## B1 niobium monocarbide
AM05 results
N(E) within ~0.2 eV of EF: 0.356 states/eV per atom
mean Fermi speed: 8.250 10⁵ m/s

## La2ScFeO6 (P4/mmm)
LDA results
N(E) within ~0.2 eV of EF: 0.425 states/eV per atom
spin polarization around the Fermi energy: -77.66 %

## MoN2V (P63/mmc)
AM05 results
N(E) within ~0.2 eV of EF: 0.301 states/eV per atom

## Mo2Ta (Fmmm), (001) biaxial strain, ε = +0.75%
LDA results
N(E) within ~0.2 eV of EF: 0.541 states/eV per atom

## NbO6Sr2Ti (P4/mmm), +1.6% strain along [100], no Poisson relaxation
PBE results
N(E) within ~0.2 eV of EF: 0.210 states/eV per atom
strain energy: 2.964 meV per atom
stress along the uniaxial loading direction (positive for tension): 4.873 GPa

## LiMgPdHg (F-43m)
LDA (VWN) results
N(E) within ~0.2 eV of EF: 0.360 states/eV per atom
mean Fermi speed: 9.286 10⁵ m/s

## NbNF (Pmn21)
LDA results
N(E) within ~0.2 eV of EF: 0.396 states/eV per atom

## GaSeTeTl (P-3m1)
LDA (VWN) results
N(E) within ~0.2 eV of EF: 0.142 states/eV per atom